Calculated properties

PBEsol+DMFT run on intermetallic TiMnIrZn (space group F-43m, no. 216), (110) facet, 4.2 Å film finished: maximum PM-phase persistent d-shell moment = 3.485 Bohr magnetons, maximum equal-time d-shell moment = 3.632 Bohr magnetons